{"formula": "Au6O30Pd19Pt2", "sg": "Immm, #71", "xc": "DFT-r2SCAN", "magnetic moment [μB per atom]": 0.0}
{"formula": "Ba7O6", "sg": "I4/mmm, #139", "xc": "optB86b-vdW", "magnetic moment [μB per atom]": 0.0}
{"formula": "alpha-boron suboxide", "xc": "DFT-r2SCAN", "magnetic moment [μB per atom]": 0.0}
{"formula": "Be2CuNi2Y", "sg": "Cmmm, #65", "xc": "DFT-PBEsol", "magnetic moment [μB per atom]": 0.0}
{"formula": "LaNiO3", "sg": "R-3c, #167", "xc": "DFT-PBEsol", "remark": "the magnetic order is undecided", "magnetic moment [μB per atom]": 0.0}
{"formula": "hexagonal beryllium nitride", "xc": "r²SCAN+rVV10", "magnetic moment [μB per atom]": 0.0}
{"formula": "BaMn2OTe2", "sg": "Imm2, #44", "xc": "DFT-r2SCAN", "magnetic moment [μB per atom]": 0.0}
{"formula": "magnesium tungstate", "sg": "P-43m, #215", "xc": "r²SCAN+U", "magnetic moment [μB per atom]": 0.0}
{"formula": "Al5Ge3", "sg": "Pmma, #51", "xc": "DFT-r2SCAN", "magnetic moment [μB per atom]": 0.0}
{"formula": "Gd2Si2O7", "sg": "P21/c", "xc": "DFT-r2SCAN", "remark": "the magnetic order is undecided", "magnetic moment [μB per atom]": 0.0}
{"formula": "Cs4HgP2Zn", "sg": "R-3m, #166", "xc": "DFT-HSE06", "magnetic moment [μB per atom]": 0.0}
{"formula": "Li5Nb5O18W", "sg": "P1, #1", "xc": "DFT-HSE06", "magnetic moment [μB per atom]": 0.0}